Calculations on Cu (111) on NaTlO<sub>2</sub> (10-14) with r2SCAN+rVV10 with HSE06 band edges (remark: this method failed a lab check: a barrier's change between two metals on one substrate) yield a Schottky barrier Φ<sub>n</sub> of -0.327 eV and a Schottky barrier Φ<sub>p</sub> of 2.15 eV.